Task: estimate the HSE06 on r2SCAN geometries result for an O atom (neighbours Zn at 1.87 Å (which has 4 O), In at 2.05 Å (4 O), In at 2.10 Å (3 O); 2.97 Å from the defect) at an O vacancy holding one H (charge 0; as H on metal; the missing O was bonded to 1 In, 1 Ga and 2 Zn; nearest metals Ga at 1.9 Å, Zn at 2.0 Å, In at 2.2 Å, Zn at 2.7 Å and Ga at 3.5 Å) in reduced-density amorphous InGaZnO4 (ρ = 5.53 g cm⁻³) (remark: not checked against measurements; a learned potential made the glass; it may ionize in a larger cell; this form is never the stable one in HSE06).
Answer: ¹⁷O isotropic hfcc -62.2 MHz, principal ¹⁷O HFCC (smallest in magnitude) -52.1 MHz, principal ¹⁷O HFCC (middle in magnitude) -52.4 MHz and principal value of A(¹⁷O) with the largest magnitude -82.2 MHz